DFT results

r²SCAN gives AgScSeS in R3m a static dielectric constant κ of 16.6.